First-principles data

- Os4FeGa5 (P4/mmm), +0.8% biaxial strain in the (110) plane: PET-OMat-S (machine-learned potential) E_strain 1.794 meV per atom, average in-plane normal stress (+ tensile, − compressive) 2.506 GPa
- AuBe5-type UNi5, +4.5% biaxial (111) strain at constant perpendicular cell length: LDA+SOC E_strain 69.79 meV per atom, average in-plane normal stress (+ tensile, − compressive) 18.48 GPa
- Au2ClF3 (No. 5), strained +5.4% in shear between [001] and [010]: r2SCAN+D3(BJ) E_strain -0.840 meV per atom, shear stress 0.027 GPa
- FeCo2Ge (No. 123), +1.6% (001) biaxial strain: MACE-MPA-0 (machine-learned potential) E_strain 2.355 meV per atom, average in-plane normal stress (+ tensile, − compressive) 2.142 GPa
- In2Ga3P4Sb (No. 160), uniaxial [11-20] strain of -1.5%: r2SCAN E_strain 1.767 meV per atom, tension-positive uniaxial stress -1.582 GPa
- TaVO5 (No. 26), +4.5% biaxial (001) strain at constant perpendicular cell length: PBEsol E_strain 16.55 meV per atom, average in-plane normal stress (+ tensile, − compressive) 4.651 GPa
- Ba6SSe3Te2 (C2/m), -0.8% biaxial strain in the (100) plane: PET-OMat-S+D3(BJ) (machine-learned potential) E_strain 1.475 meV per atom, average in-plane normal stress (+ tensile, − compressive) -0.806 GPa
- GeSe (No. 194), +2.4% (10-10) biaxial strain: MACE-MPA-0 (machine-learned potential) E_strain 8.859 meV per atom, average in-plane normal stress (+ tensile, − compressive) 2.472 GPa
- ordered TiCl1.5Br1.5 (No. 38), +3% biaxial (010) strain at constant perpendicular cell length: rev-vdW-DF2 E_strain 6.010 meV per atom, average in-plane normal stress (+ tensile, − compressive) 1.489 GPa
- TaCu2 (No. 227), +0.8% (110) biaxial strain: ADP (force field) E_strain 0.702 meV per atom, average in-plane normal stress (+ tensile, − compressive) 1.045 GPa
- Cd3ZnS3Te (No. 156), uniaxial [11-20] strain of +2%: PBEsol E_strain 1.145 meV per atom, tension-positive uniaxial stress 0.856 GPa
- ScAg2O4 (No. 88), uniaxial [001] strain of -0.75%: PET-MAD-S 1.6 (machine-learned potential) E_strain 0.388 meV per atom, tension-positive uniaxial stress -1.523 GPa